{"formula": "Cl-covered Si(100)-p(2×1) with all dimers doubly occupied (one Cl per dimer Si)", "case": "C atom (in C4H8O; bonded to H, O and C, and to Si of the surface) of reacted butanal (inserted into a surface Si-Si bond), surface concentration Γ = 0.85 nm⁻²", "xc": "r²SCAN ΔSCF on r²SCAN+rVV10 geometries", "remark": "not checked against measurements; other products may be lower", "core-level C 1s binding-energy shift (relative to C bonded to H, O and C in gaseous butanal) [eV]": -2.84, "initial-state part of the C 1s shift (relative to C bonded to H, O and C in gaseous butanal) [eV]": 0.07, "final-state (screening) part of the C 1s shift (relative to C bonded to H, O and C in gaseous butanal) [eV]": -2.91}
{"formula": "adsorbate-free W (110) facet", "case": "C atom (bonded to 3 H and C) of intact adsorbed EtCOOH, surface concentration Γ = 0.88 nm⁻²", "xc": "r²SCAN ΔSCF on r²SCAN+rVV10 geometries", "remark": "not checked against measurements", "C 1s binding energy plus adsorbate-free surface work function, minus the 1s binding energy of C bonded to 3 H and C in gaseous propionic acid [eV]": -1.44, "initial-state part of the C 1s shift (relative to C bonded to 3 H and C in gaseous EtCOOH, after adding the adsorbate-free surface's work function) [eV]": 0.78, "final-state (screening) part of the C 1s shift (relative to C bonded to 3 H and C in gaseous EtCOOH, after adding the adsorbate-free surface's work function) [eV]": -2.22}
{"formula": "adsorbate-free Mo (110) facet", "case": "C atom (bonded to H and 2 C, and to 2 Mo of the surface; one of 2 alike) of intact adsorbed (2,4-dimethylpentadienyl)(ethylcyclopentadienyl)ruthenium, surface concentration Γ = 0.89 nm⁻²", "xc": "r²SCAN ΔSCF on r²SCAN+rVV10 geometries", "remark": "not checked against measurements; partly dissociated, with a bond stretched by over 18%", "core-level C 1s binding-energy shift (relative to C bonded to H, 2 C and Ru in gaseous Ru(EtCp)(dmpd), 1.43, 1.43 and 2.19 Å from its heavy neighbours, after adding the adsorbate-free surface's work function) [eV]": -1.01, "initial-state part of the C 1s shift (relative to C bonded to H, 2 C and Ru in gaseous Ru(EtCp)(dmpd), 1.43, 1.43 and 2.19 Å from its heavy neighbours, after adding the adsorbate-free surface's work function) [eV]": 1.54, "final-state (screening) part of the C 1s shift (relative to C bonded to H, 2 C and Ru in gaseous Ru(EtCp)(dmpd), 1.43, 1.43 and 2.19 Å from its heavy neighbours, after adding the adsorbate-free surface's work function) [eV]": -2.55}
{"formula": "hydroxylated m-HfO2(-111) slab with 2.3 singly coordinated and 2.3 bridge-bonded OH groups per nm² of surface", "case": "C atom (in C5HF6O2; bonded to 3 F and C; one of 2 alike) of reacted hexafluoroacetylacetone (enol) (split into C5HF6O2 (on Hf) and H (on O)), surface concentration Γ = 0.76 nm⁻²", "xc": "HSE06 ΔSCF on r²SCAN+rVV10 geometries", "remark": "not checked against measurements; other products may be lower", "chemical shift of the carbon 1s binding energy relative to carbon bound to 3 F and C in Hhfac vapour, with its heavy neighbours 1.32, 1.34, 1.35 and 1.54 Å away [eV]": -1.19}